DFT results

[HSE06 hybrid DFT] CuGaSnSeS3 in C2/m: E_f = -0.51 eV per atom
[r²SCAN+rVV10] AlZrSc3Si2Te in Cmcm: volume per atom = 20.3 A^3/atom
[r2SCAN meta-GGA] Bi13O20 in R3, (12-32) surface (remark: perhaps lowered by a distortion): surface energy per unit area = 0.50 J m⁻²
[r²SCAN+rVV10] Ir2Si in P-3m1: total magnetic moment per atom = 0.00 μB/atom
[DFT (PBEsol)] (0001) Al2Ga7Ir2Co6 surface in P-3m1, spin polarisation off: surface energy per unit area = 1.20 J m⁻²
[r2SCAN meta-GGA] PdZnK4S4 in Pccm: total magnetic moment per atom = 0.00 μB/atom
[r2SCAN meta-GGA] NbCaO3 in Pnma, neutral vacant O site: vacancy-induced change in total magnetic moment = 2.16 Bohr magnetons
[r2SCAN meta-GGA] Al2Os2Si in I4/mmm: mass density = 11.58 g cm⁻³, energy above the convex hull of competing phases = 89 meV/atom, energy of cohesion = 6.08 eV per atom, electronic density of states at the Fermi level N(E_F) = 0.04 per eV per atom
[r2SCAN meta-GGA] Ca5YGe3 in Imm2, (010) surface: surface energy per unit area = 0.77 J m⁻²
[r²SCAN+rVV10] Cu2La4O in I4/mmm: E_f = -0.93 eV per atom
[RPA on RPBE's orbitals, for r²SCAN's lowest face] SrCaAlTaO6 in I-4: surface energy γ (RPA) = 1.46 J m⁻²
[r²SCAN+rVV10] Ba32Ga12O in P-1: total magnetic moment per atom = 0.05 μB/atom
[a hydrogen-like model (on r²SCAN's band mass)] Ti8LaCa6LiO24 in Pm, H at an interstitial site (remark: a hydrogen-like estimate): donor energy level below the bottom of the conduction band = 0.00 eV, energy separation between the deepest defect level and the nearest band edge = 0.00 eV
[HSE06 hybrid DFT] Ca4SiS2 in Cmcm: computed VBM–CBM gap = 0.29 eV
[r²SCAN+rVV10] YKS2 in R-3m: E_f = -2.21 eV per atom
[r²SCAN+rVV10] (0 1 0) MgSr2Se3 surface in Cmc21: surface energy per unit area = 0.43 J m⁻²